Calculated properties

Calculations on the exit-channel complex of the protolysis Pt(CH3O)2F4(g) + CH3OH(g) → Pt(CH3O)3F3(g) + HF(g) (triplet spin state) with ωB97X-D3(BJ) yield a d(H–F) for the bond formed by the reaction of 0.95 angstrom and a Mayer bond index of the H-F bond that the reaction creates of 0.89.
With ωB97X-D3(BJ), we obtain for the initial complex formed between InF3 and CH3CH2OH in the gas phase before protolytic cleavage to In(CH3CH2O)F2 and HF (singlet spin state) a d(H–F) for the bond formed by the reaction of 2.72 angstrom and a Mayer bond index of the H-F bond that the reaction creates of 0.00.
Calculations on the initial complex formed between HfF4 and CH3SH in the gas phase before protolytic cleavage to Hf(CH3S)F3 and HF (singlet spin state) with ωB97X-D3(BJ) yield a d(H–F) for the bond formed by the reaction of 3.05 angstrom and a Mayer bond index of the H-F bond that the reaction creates of 0.00.